Computed values

Task: estimate the r2SCAN with the coupling to phonons result for Y3MgO (Pm-3m).
Answer: Sommerfeld coefficient γ in r2SCAN, with any correction for spin-orbit coupling 6.21 mJ/(mol K²)

Task: estimate the r2SCAN with the coupling to phonons result for V3B8 (Fmmm) (spin-orbit: if heavy).
Answer: Sommerfeld coefficient γ in r2SCAN, with any correction for spin-orbit coupling 9.62 mJ/(mol K²)

Task: estimate the r2SCAN with the coupling to phonons result for trigonal B₄H₂Mg₃ (P3̄m1) (spin-orbit: if heavy).
Answer: Sommerfeld coefficient γ in r2SCAN, with any correction for spin-orbit coupling 6.94 mJ/(mol K²)

Q: What does r2SCAN with the coupling to phonons give for monoclinic Ag₂Cs₃ (C2/m) (spin-orbit: if heavy)?
A: The Sommerfeld coefficient γ in r2SCAN, with any correction for spin-orbit coupling is 9.01 mJ/(mol K²).